Computed values

At the HSE06 level, InGa2As3 (C2, monoclinic) shows a mean atomic volume of 24.7 Å³/atom.
According to PBEsol, PtPS (P213) has a mean atomic volume of 16.2 Å³/atom.